Calculated properties

When SrPu4O12 [C2/m, no. 12] is calculated with DFT-r2SCAN, the effective mass of electrons along the crystallographic b axis is 2.2 mₑ and the effective mass of electrons along the ab-plane normal is 25 mₑ.
We ran r2SCAN+rVV10 on La8P3Se4S [R-3m] and found that its spectral width of the hyperbolic regime is 0.00 eV and its ⟨ε2^inter⟩ (800–2500 nm) is 6.8.
We ran DFT-r2SCAN on BaCaRh4 [F-43m, no. 216] and found that its ⟨V_Bader⟩(Ba) is 21.6 Å³, its ⟨V_Bader⟩(Ca) is 12.9 Å³ and its ⟨V_Bader⟩(Rh) is 19.8 Å³.
When NbPCl10 [P-1, no. 2] is calculated with r2SCAN+rVV10, the Pugh ratio (K/G) is 1.75, the longitudinal sound velocity is 2.89 km s⁻¹, the vt is 1.65 km s⁻¹, the average elastic wave velocity vm is 1.83 km s⁻¹, the TD is 185 K and the amorphous limit of the lattice thermal conductivity is 0.39 W/m-K.
We ran r2SCAN+rVV10 on Ti2Se3S [Pm, no. 6] and found that its 400–700 nm absorption cross section per volume of a sphere in water in the small-particle limit is 16 μm²/μm³ and its 700–1350 nm absorption cross section per volume of a sphere in water in the small-particle limit is 3.8 μm²/μm³.
When CuCoTiS4 [Imma, no. 74] is calculated with DFT-r2SCAN, the imaginary part of the interband dielectric function at 3 eV is 9.2 and the imaginary part of the interband dielectric function at 5 eV is 7.4.
We ran DFT-r2SCAN on SrCoZr2N4 [Cmcm, no. 63] and found that its E(VB) − E(VB−1) in the spin channel of the valence-band maximum is 0.00 eV.
When NbRh8 [I4/mmm, no. 139] is calculated with DFT-r2SCAN, the B0 is 272 GPa.